First-principles data

Q: What does transition-state theory on PBEsol give for Au adatom at a close-packed V(110) step (remark: the same calculation in r2SCAN+rVV10 missed its lab check on barriers; a lower route may have been missed; the prefactor is assumed, and may be tenfold off)?
A: The rate per path of descending the step by exchange (25 °C) is 45000 s⁻¹, the rate per path of descending the step by exchange (100 °C) is 1.4e+06 s⁻¹, the rate per path of descending the step by exchange (250 °C) is 6.6e+07 s⁻¹ and the rate per path of descending the step by exchange (400 °C) is 5.7e+08 s⁻¹.

Task: estimate the PBEsol ΔSCF on r2SCAN+rVV10 geometries result for a Hf atom (in C4H12HfN2; bonded to 2 N, and to 3 O of the surface) of the adsorbed product of the step O-H* + O-Hf(NMe2)3* → (O)2Hf(NMe2)2* + HNMe2 (earlier: Hf(NMe2)4 binds at O-H and loses NMe2 as HNMe2) on hydroxylated monoclinic HfO2(001), with 7.6 bridging OH per nm² (coverage 0.95 per nm²) (remark: its lab check passed, but had no case like this; the product may have lower forms; less sure for a transition metal in a compound).
Answer: core-level Hf 4f7/2 binding-energy shift (relative to the substrate's own line) -0.45 eV

Task: estimate the DFT-r2SCAN result for the C-Si pair (C_As–Si_Ga) in zinc-blende gallium monoarsenide (charge 0, C3v symmetry, local vibrational mode: the 2nd highest of 4, 2-fold degenerate).
Answer: isotope shift of the harmonic wavenumber (³⁰Si in place of ²⁸Si at the defect's Si) -0.6 cm-1 and isotope shift of the harmonic wavenumber (¹³C in place of ¹²C at the defect's C) -18.6 cm-1

Q: What does DFT-r2SCAN give for Mo at the Ti position (Mo_Ti) in tetragonal strontium titanium oxide (net spin 1 μB at charge +1 and 2 μB at charge 0) (remark: depends on the cell's size; may include a distortion of the host itself; such energies were too low in their lab check)?
A: The vertical photoionization energy (electron release from charge 0) is 0.82 eV and the vertical emission energy if radiative (hole capture at charge 0) is 1.48 eV.